When an extra N atom in amorphous Ta50Si20N30 (in one cell, at the most stable site, with nearby atoms Ta 2.08, Ta 2.09, Ta 2.12, Ta 2.14, Ta 2.15 Å away, without zero-point energy) is calculated with RPBE on rescaled r2SCAN geometries (remark: not checked against measurements; a learned potential made the glass), the solution energy per atom at the most stable site relative to N2 gas is -1.06 eV.
We ran r2SCAN meta-GGA on an extra H atom in amorphous W64B20N16 (in one cell, at the most stable site, with nearby atoms W 1.87, W 1.95, W 1.95 Å away, without zero-point energy) (remark: not checked against measurements; a learned potential made the glass) and found that its solution energy per atom at the most stable site relative to H2 gas is -0.09 eV.
When one additional Br atom incorporated in an amorphous TiSi matrix (single-cell result, most stable binding site, local environment Ti 2.49, 2.51, 2.55, 2.60, 2.68 Å, without zero-point energy) is calculated with r2SCAN meta-GGA (remark: not checked against measurements; a site's energy may be too low, if the glass itself settled; a most stable site has a host atom moved to another place, and a lower one may have been missed; a learned potential made the glass), the solution energy per atom at the most stable site relative to Br2 gas is 0.52 eV.
We ran RPBE on rescaled r2SCAN geometries on one additional He atom incorporated in an amorphous TaN matrix (averaged over supercells, no ZPE correction) (remark: not checked against measurements; a learned potential made the glass) and found that its Es at the lowest-energy site per atom, relative to gas-phase He is 0.89 eV.
We ran RPBE on rescaled r2SCAN geometries on one additional S atom incorporated in an amorphous W2N matrix (single-cell result, most stable binding site, local environment W 2.31, 2.37, 2.46, 2.47, 2.53 Å, without zero-point energy) (remark: not checked against measurements; the glass itself settled at a site, which makes this unsure; a cell of the glass isn't fully settled; a most stable site has a host atom moved to another place, and a lower one may have been missed; a learned potential made the glass) and found that its solution energy per atom at the energetically most favourable site, relative to spin-triplet S2(g) is -1.52 eV.
When one additional F atom incorporated in an amorphous Ru80P20 matrix (not ZPE-corrected, lowest-energy site of one cell, surrounding Ru atoms at 2.17, 2.25, 2.45 and 2.47 Å) is calculated with r2SCAN meta-GGA (remark: not checked against measurements; a most stable site has a host atom moved to another place, and a lower one may have been missed; a learned potential made the glass), the solution energy per atom at the most stable site relative to F2 gas is -0.92 eV.
We ran PBEsol on rescaled r2SCAN geometries on one additional H atom incorporated in an amorphous Ta50Si20N30 matrix (averaged over supercells, no ZPE correction) (remark: not checked against measurements; a learned potential made the glass) and found that its solution energy per atom at the most stable site relative to H2 gas is -0.33 eV.
When an extra H atom in amorphous W36Si14N50 (in one cell, at the most stable site, with nearby atoms W 1.86, W 1.91, N 2.45 Å away, without zero-point energy) is calculated with r2SCAN meta-GGA (remark: not checked against measurements; a site's energy may be too low, if the glass itself settled; a learned potential made the glass), the solution energy per atom at the most stable site relative to H2 gas is -0.74 eV.
When an extra O atom in amorphous Ta4N5 (in one cell, at the most stable site, with nearby atoms Ta 2.13, Ta 2.15, Ta 2.25, Ta 2.33, N 2.44 Å away, without zero-point energy) is calculated with RPBE on rescaled r2SCAN geometries (remark: not checked against measurements; a most stable site has a host atom moved to another place, and a lower one may have been missed; a learned potential made the glass), the solution energy per atom at the energetically most favourable site, relative to spin-triplet O2(g) is -3.79 eV.
We ran PBEsol on rescaled r2SCAN geometries on one additional S atom incorporated in an amorphous WSi2 matrix (in one cell, at the most stable site, with nearby atoms Si 2.32, W 2.37, W 2.43, W 2.56, Si 2.58 Å away, without zero-point energy) (remark: not checked against measurements; a most stable site has a host atom moved to another place, and a lower one may have been missed; a learned potential made the glass) and found that its solution energy per atom at the energetically most favourable site, relative to spin-triplet S2(g) is -0.78 eV.
We ran PBEsol on rescaled r2SCAN geometries on an extra He atom in amorphous Ta2N (in one cell, at the most stable site, with nearby atoms Ta 2.20, N 2.23, N 2.40, N 2.49, Ta 2.78 Å away, without zero-point energy) (remark: not checked against measurements; a learned potential made the glass) and found that its Es at the lowest-energy site per atom, relative to gas-phase He is 1.39 eV.
When one additional H atom incorporated in an amorphous W4N matrix (single-cell value, strongest binding site, W neighbor distances 1.89/1.90/1.94 Å, w/o ZPE) is calculated with PBEsol on rescaled r2SCAN geometries (remark: not checked against measurements; a learned potential made the glass), the solution energy per atom at the most stable site relative to H2 gas is -0.32 eV.
We ran PBEsol on rescaled r2SCAN geometries on one additional N atom incorporated in an amorphous W36Si14N50 matrix (in one cell, at the most stable site, with nearby atoms Si 1.69, Si 1.74, W 2.15, W 2.30 Å away, without zero-point energy) (remark: not checked against measurements; the glass itself settled at a site, which makes this unsure; a learned potential made the glass) and found that its solution energy per atom at the most stable site relative to N2 gas is -1.20 eV.
When one additional Cl atom incorporated in an amorphous Ti35Al15N50 matrix (averaged over supercells, no ZPE correction) is calculated with PBEsol on rescaled r2SCAN geometries (remark: not checked against measurements; the glass itself settled at a site, which makes this unsure; a cell of the glass isn't fully settled; a most stable site has a host atom moved to another place, and a lower one may have been missed; a site's energy may be too low, if the glass itself settled; a learned potential made the glass), the solution energy per atom at the most stable site relative to Cl2 gas is -1.97 eV.
When one additional O atom incorporated in an amorphous TiB2 matrix (single-cell result, most stable binding site, local environment Ti 1.96, 1.98, 1.99, 2.11, 2.11 Å, without zero-point energy) is calculated with PBEsol on rescaled r2SCAN geometries (remark: not checked against measurements; the glass itself settled at a site, which makes this unsure; a most stable site has a host atom moved to another place, and a lower one may have been missed; a learned potential made the glass), the solution energy per atom at the energetically most favourable site, relative to spin-triplet O2(g) is -3.85 eV.